First-principles data

When an O atom (bonded to 1 In and 3 Zn; to 1 In and 4 Zn without the defect; 3.25 Å from the defect) at an O vacancy holding one H (charge -1; as H on metal; the missing O was bonded to 1 In and 3 Zn; nearest metals Zn at 1.9 Å, Zn at 2.0 Å, Zn at 2.1 Å, In at 2.6 Å and Zn at 3.1 Å) in non-crystalline In-Zn oxide of metal composition In:Zn = 1:5 is calculated with r²SCAN (remark: such values missed their lab check; a learned potential made the glass; metals trap two of the electrons, and in HSE06 such forms are almost never as stable as charge +1), the quadrupole coupling C_Q of ¹⁷O is -2.12 MHz and the field-gradient asymmetry η is 0.76.

When an O atom (bonded to 3 Ga at 1.89 to 1.92 Å) (the lower in coupling of 2 such) in non-crystalline Ga-Zn oxide of metal composition Ga:Zn = 5:1 (quenched sample no. 5, free of defects) is calculated with r²SCAN with semicore states (remark: such values missed their lab check; a learned potential made the glass), the quadrupole coupling C_Q of ¹⁷O is 4.44 MHz.

When an O atom (bonded to 1 In, 1 Ga and 1 Zn; 3.61 Å from the defect) at an O vacancy (charge 0; the missing O was bonded to 3 In; nearest metals In at 1.9 Å, In at 1.9 Å, In at 2.3 Å, Zn at 3.5 Å and Zn at 3.5 Å) in amorphous mixed oxide of indium, gallium and zinc in the atomic proportions 3:1:2 is calculated with r²SCAN (remark: such values missed their lab check; a learned potential made the glass), the quadrupole coupling C_Q of ¹⁷O is 5.23 MHz and the field-gradient asymmetry η is 0.86.

We ran LAK on r²SCAN geometries on an O atom (of a hydroxyl; neighbours Ga at 1.99 Å (which has 5 O), Ga at 2.01 Å (5 O); H at 0.966 Å; 0.97 Å from the defect) at interstitial H (charge -1; as a hydroxyl; nearest metals Ga at 2.5 Å, Ga at 2.5 Å, Ga at 2.6 Å, Ga at 3.0 Å and Ga at 3.1 Å) in non-crystalline Ga-Zn oxide of metal composition Ga:Zn = 2:1 (remark: such values missed their lab check; a learned potential made the glass; metals trap two of the electrons; includes a lasting rearrangement of the glass) and found that its quadrupole coupling C_Q of ¹⁷O is -7.34 MHz and its field-gradient asymmetry η is 0.35.

We ran HSE06 on r²SCAN geometries on an O atom (bonded to 1 In, 1 Ga and 1 Zn; 3.42 Å from the defect) at interstitial H (charge -1; as a hydroxyl; nearest metals Zn at 2.4 Å, Zn at 2.4 Å, Zn at 2.4 Å, Ga at 2.6 Å and In at 2.7 Å) in amorphous mixed oxide of indium, gallium and zinc in the atomic proportions 5:1:6 (remark: such values missed their lab check; a learned potential made the glass; it may ionize in a larger cell; metals trap two of the electrons, and in HSE06 such forms are almost never as stable as charge +1; includes a lasting rearrangement of the glass) and found that its quadrupole coupling C_Q of ¹⁷O is 3.96 MHz.

We ran r²SCAN with semicore states on an O atom (bonded to 3 Ga and 1 Zn at 1.89 to 2.15 Å) in amorphous Ga-Zn oxide (Ga:Zn = 1:1) (defect-free, quenched sample 8) (remark: such values missed their lab check; a learned potential made the glass) and found that its quadrupole coupling C_Q of ¹⁷O is -3.05 MHz.

We ran HSE06 on r²SCAN geometries on an O atom (bonded to 1 Ga and 3 Zn; 3.23 Å from the defect) at an O vacancy (charge +2; the missing O was bonded to 1 Ga and 3 Zn; nearest metals Zn at 2.3 Å, Zn at 2.8 Å, Zn at 3.3 Å, Zn at 3.3 Å and Zn at 3.6 Å) in non-crystalline Ga-Zn oxide of metal composition Ga:Zn = 1:2 (remark: such values missed their lab check; a learned potential made the glass; includes a lasting rearrangement of the glass) and found that its quadrupole coupling C_Q of ¹⁷O is 2.75 MHz.

When an O atom (neighbours Ga at 1.88 Å (which has 3 O), In at 2.10 Å (5 O), In at 2.15 Å (5 O); 3.01 Å from the defect) at an O vacancy with one H 2.3 Å away (charge -1; as H on metal; the missing O was bonded to 1 In and 2 Ga; the metals nearest to the vacant site are Ga at 1.7 Å, In at 1.7 Å, Ga at 2.2 Å, Zn at 3.2 Å and In at 3.2 Å) in amorphous mixed oxide of indium, gallium and zinc in the atomic proportions 2:1:1 is calculated with r²SCAN (remark: such values missed their lab check; a learned potential made the glass; it may ionize in a larger cell; metals trap two of the electrons, and in HSE06 such forms are almost never as stable as charge +1), the quadrupole coupling C_Q of ¹⁷O is 4.39 MHz and the field-gradient asymmetry η is 0.46.

When an O atom (bonded to 2 In, 1 Ga and 1 Zn at 2.02 to 2.21 Å) in amorphous mixed oxide of indium, gallium and zinc in the atomic proportions 2:3:1 (quenched sample no. 3, free of defects) is calculated with LAK on r²SCAN geometries (remark: such values missed their lab check; a learned potential made the glass), the quadrupole coupling C_Q of ¹⁷O is -1.99 MHz.

When an O atom (bonded to 1 In and 2 Ga; 1.77 Å from the defect) at interstitial H (charge +1; as a hydroxyl; nearest metals Ga at 2.5 Å, In at 2.6 Å, Ga at 2.6 Å, In at 2.7 Å and In at 2.9 Å) in non-crystalline In-Ga oxide of metal composition In:Ga = 1:2 is calculated with HSE06 on r²SCAN geometries (remark: such values missed their lab check; a learned potential made the glass), the quadrupole coupling C_Q of ¹⁷O is 5.11 MHz.

We ran HSE06 on r²SCAN geometries on an O atom (bonded to 1 In and 2 Ga; 2.94 Å from the defect) at interstitial H (charge +1; as a hydroxyl; nearest metals Ga at 2.3 Å, Ga at 2.5 Å, In at 2.8 Å, Ga at 2.8 Å and In at 3.3 Å) in non-crystalline In-Ga oxide of metal composition In:Ga = 1:5 (remark: such values missed their lab check; a learned potential made the glass; includes a lasting rearrangement of the glass) and found that its quadrupole coupling C_Q of ¹⁷O is 5.59 MHz.

When an O atom (bonded to 2 In and 2 Ga; 3.50 Å from the defect) at an O vacancy holding two H (charge 0; as two H on metals; the missing O was bonded to 2 In, 1 Ga and 1 Zn; nearest metals Zn at 2.1 Å, In at 2.2 Å, Ga at 2.3 Å, In at 2.4 Å and In at 3.3 Å) in amorphous mixed oxide of indium, gallium and zinc in the atomic proportions 1:2:1 is calculated with r²SCAN (remark: such values missed their lab check; a learned potential made the glass), the quadrupole coupling C_Q of ¹⁷O is 2.14 MHz and the field-gradient asymmetry η is 0.72.

When an O atom (bonded to 1 In, 1 Ga and 2 Zn; 3.78 Å from the defect) at interstitial H (charge -1; as a hydroxyl; nearest metals Zn at 2.6 Å, Zn at 2.6 Å, Zn at 2.6 Å, Ga at 2.6 Å and Zn at 2.8 Å) in amorphous mixed oxide of indium, gallium and zinc in the atomic proportions 1:3:6 is calculated with r²SCAN (remark: such values missed their lab check; a learned potential made the glass; it may ionize in a larger cell; metals trap two of the electrons, and in HSE06 such forms are almost never as stable as charge +1; includes a lasting rearrangement of the glass), the quadrupole coupling C_Q of ¹⁷O is 1.84 MHz and the field-gradient asymmetry η is 0.43.

When an O atom (bonded to 2 In and 1 Ga at 1.81 to 2.18 Å) in amorphous mixed oxide of indium, gallium and zinc in the atomic proportions 3:1:1 (quenched sample no. 6, free of defects) is calculated with r²SCAN with semicore states (remark: such values missed their lab check; a learned potential made the glass), the quadrupole coupling C_Q of ¹⁷O is 4.82 MHz.

When an O atom (bonded to 2 In, 1 Ga and 1 Zn; to 2 In and 1 Ga without the defect; 3.01 Å from the defect) at an O vacancy holding one H (charge +1; as H on metal; the missing O was bonded to 1 In, 1 Ga and 1 Zn; nearest metals Ga at 1.8 Å, In at 2.1 Å, Zn at 2.3 Å, Ga at 3.1 Å and In at 3.7 Å) in amorphous In-Ga-Zn oxide (In:Ga:Zn = 3:2:1) is calculated with LAK on r²SCAN geometries (remark: such values missed their lab check; a learned potential made the glass; the sign means little, as η is near 1), the quadrupole coupling C_Q of ¹⁷O is -2.84 MHz.

We ran r²SCAN on an O atom (bonded to 2 In and 1 Ga; to 2 In and 2 Ga without the defect; 1.69 Å from the defect) at an O vacancy (charge +2; the missing O was bonded to 2 In and 1 Ga; nearest metals In at 1.9 Å, In at 2.3 Å, Ga at 2.6 Å, Ga at 3.1 Å and In at 3.2 Å) in non-crystalline In-Ga oxide of metal composition In:Ga = 1:1 (remark: such values missed their lab check; a learned potential made the glass) and found that its quadrupole coupling C_Q of ¹⁷O is -1.63 MHz and its field-gradient asymmetry η is 0.53.

We ran r²SCAN on an O atom (bonded to 3 In and 1 Zn; 3.60 Å from the defect) at an O vacancy (charge +2; the missing O was bonded to 4 In; nearest metals In at 2.2 Å, In at 2.3 Å, In at 2.4 Å, In at 2.8 Å and Zn at 3.2 Å) in non-crystalline In-Zn oxide of metal composition In:Zn = 1:1 (remark: such values missed their lab check; a learned potential made the glass) and found that its quadrupole coupling C_Q of ¹⁷O is 2.41 MHz and its field-gradient asymmetry η is 0.27.

We ran LAK on r²SCAN geometries on an O atom (bonded to 3 In and 1 Zn; 3.69 Å from the defect) at an O vacancy (charge +2; the missing O was bonded to 3 In; nearest metals In at 2.0 Å, In at 2.3 Å, Zn at 3.3 Å, In at 3.3 Å and In at 3.6 Å) in amorphous In-Zn oxide (In:Zn = 2:1) (remark: such values missed their lab check; a learned potential made the glass; the structure isn't a minimum in HSE06; includes a lasting rearrangement of the glass) and found that its quadrupole coupling C_Q of ¹⁷O is -2.07 MHz.

We ran HSE06 on r²SCAN geometries on an O atom (bonded to 3 In; 3.94 Å from the defect) at interstitial H (charge -1; as H on metal; nearest metals Zn at 1.8 Å, In at 1.8 Å, Zn at 3.2 Å, Ga at 3.4 Å and Ga at 3.7 Å) in amorphous mixed oxide of indium, gallium and zinc in the atomic proportions 4:1:1 (remark: such values missed their lab check; a learned potential made the glass; usually not the lowest form at this charge; includes a lasting rearrangement of the glass) and found that its quadrupole coupling C_Q of ¹⁷O is 4.27 MHz.

We ran HSE06 on r²SCAN geometries on an O atom (bonded to 2 In and 2 Zn; 3.33 Å from the defect) at an O vacancy with one H 3.7 Å away (charge -1; as H on metal; the missing O was bonded to 4 Zn; the metals nearest to the vacant site are Zn at 1.3 Å, Zn at 1.7 Å, Zn at 1.7 Å, Zn at 2.8 Å and In at 3.3 Å) in non-crystalline In-Zn oxide of metal composition In:Zn = 1:3 (remark: such values missed their lab check; a learned potential made the glass; it may ionize in a larger cell; metals trap two of the electrons, and in HSE06 such forms are almost never as stable as charge +1; includes a lasting rearrangement of the glass) and found that its quadrupole coupling C_Q of ¹⁷O is 2.16 MHz.

We ran r²SCAN with semicore states on an O atom (bonded to 4 Ga at 1.92 to 2.24 Å) in Ga2O3 in the amorphous state (quenched sample no. 5, free of defects) (remark: such values missed their lab check; a learned potential made the glass; the sign means little, as η is near 1) and found that its quadrupole coupling C_Q of ¹⁷O is 2.65 MHz.

When an O atom (bonded to 3 In at 2.04 to 2.09 Å) in In2O3 in the amorphous state (quenched sample no. 5, free of defects) is calculated with LAK on r²SCAN geometries (remark: such values missed their lab check; a learned potential made the glass), the quadrupole coupling C_Q of ¹⁷O is 4.62 MHz.

We ran r²SCAN on an O atom (bonded to 1 In, 1 Ga and 1 Zn; to 3 In and 1 Zn without the defect; 2.58 Å from the defect) at an O vacancy (charge +2; the missing O was bonded to 2 In and 1 Ga; nearest metals Ga at 1.3 Å, In at 2.4 Å, In at 2.5 Å, Zn at 2.9 Å and In at 3.3 Å) in amorphous mixed oxide of indium, gallium and zinc in the atomic proportions 10:1:1 (remark: such values missed their lab check; a learned potential made the glass; includes a lasting rearrangement of the glass) and found that its quadrupole coupling C_Q of ¹⁷O is 5.83 MHz and its field-gradient asymmetry η is 0.33.

When an O atom (bonded to 2 Ga and 2 Zn; 3.45 Å from the defect) at interstitial H (charge +1; as a hydroxyl; nearest metals Ga at 2.4 Å, Zn at 2.5 Å, In at 2.6 Å, In at 2.8 Å and Zn at 3.4 Å) in amorphous mixed oxide of indium, gallium and zinc in the atomic proportions 1:4:1 is calculated with r²SCAN (remark: such values missed their lab check; a learned potential made the glass; the sign means little, as η is near 1), the quadrupole coupling C_Q of ¹⁷O is 4.39 MHz and the field-gradient asymmetry η is 0.95.

When an O atom (bonded to 2 Ga and 1 Zn; 2.64 Å from the defect) at an O vacancy (charge +2; the missing O was bonded to 3 Ga and 1 Zn; nearest metals Ga at 2.1 Å, Ga at 2.3 Å, Ga at 2.3 Å, Zn at 2.4 Å and Ga at 3.0 Å) in amorphous In-Ga-Zn oxide (In:Ga:Zn = 1:3:2) is calculated with r²SCAN (remark: such values missed their lab check; a learned potential made the glass), the quadrupole coupling C_Q of ¹⁷O is 5.12 MHz and the field-gradient asymmetry η is 0.17.

When an O atom (bonded to 2 In and 2 Ga at 1.82 to 2.53 Å) in non-crystalline In-Ga oxide of metal composition In:Ga = 2:1 (quenched sample no. 6, free of defects) is calculated with r²SCAN with semicore states (remark: such values missed their lab check; a learned potential made the glass), the quadrupole coupling C_Q of ¹⁷O is -3.10 MHz.

When an O atom (bonded to 3 In at 2.03 to 2.16 Å) in non-crystalline In-Zn oxide of metal composition In:Zn = 5:1 (quenched sample no. 5, free of defects) is calculated with LAK on r²SCAN geometries (remark: such values missed their lab check; a learned potential made the glass), the quadrupole coupling C_Q of ¹⁷O is 4.10 MHz.

We ran r²SCAN on an O atom (bonded to 1 In, 1 Ga and 1 Zn; to 2 In, 1 Ga and 1 Zn without the defect; 3.38 Å from the defect) at an O vacancy with one H 3.2 Å away (charge -1; as H on metal; the missing O was bonded to 3 In and 1 Ga; the metals nearest to the vacant site are Zn at 1.4 Å, In at 1.8 Å, In at 2.3 Å, Ga at 3.0 Å and Ga at 3.5 Å) in InGaZnO4 (amorphous, low density, 5.53 g/cm³) (remark: such values missed their lab check; a learned potential made the glass; metals trap two of the electrons, and in HSE06 such forms are almost never as stable as charge +1; includes a lasting rearrangement of the glass; the sign means little, as η is near 1) and found that its quadrupole coupling C_Q of ¹⁷O is 3.44 MHz and its field-gradient asymmetry η is 0.92.

When an O atom (bonded to 3 In and 1 Zn; to 3 In without the defect; 3.62 Å from the defect) at an O vacancy holding two H (charge +2; as one H on metal and a hydroxyl; the missing O was bonded to 2 In and 2 Zn; nearest metals In at 2.1 Å, In at 2.2 Å, Zn at 2.6 Å, Zn at 3.1 Å and Zn at 3.2 Å) in amorphous In-Ga-Zn oxide (In:Ga:Zn = 2:1:3) is calculated with HSE06 on r²SCAN geometries (remark: such values missed their lab check; a learned potential made the glass), the quadrupole coupling C_Q of ¹⁷O is 1.17 MHz.

When an O atom (bonded to 4 Zn; 3.44 Å from the defect) at an O vacancy holding two H (charge +2; as one H on metal and a hydroxyl; the missing O was bonded to 4 Zn; nearest metals Zn at 1.9 Å, Zn at 2.0 Å, Zn at 2.4 Å, Zn at 2.7 Å and Zn at 3.5 Å) in non-crystalline Ga-Zn oxide of metal composition Ga:Zn = 1:5 is calculated with LAK on r²SCAN geometries (remark: such values missed their lab check; a learned potential made the glass), the quadrupole coupling C_Q of ¹⁷O is -2.43 MHz.

When an O atom (bonded to 2 In and 2 Zn; to 2 In and 3 Zn without the defect; 2.38 Å from the defect) at interstitial H (charge -1; as a hydroxyl; nearest metals Zn at 2.5 Å, Zn at 2.6 Å, Zn at 2.7 Å, Zn at 2.8 Å and Zn at 2.9 Å) in non-crystalline In-Zn oxide of metal composition In:Zn = 1:2 is calculated with HSE06 on r²SCAN geometries (remark: such values missed their lab check; a learned potential made the glass; it may ionize in a larger cell; metals trap two of the electrons, and in HSE06 such forms are almost never as stable as charge +1; includes a lasting rearrangement of the glass), the quadrupole coupling C_Q of ¹⁷O is -3.62 MHz.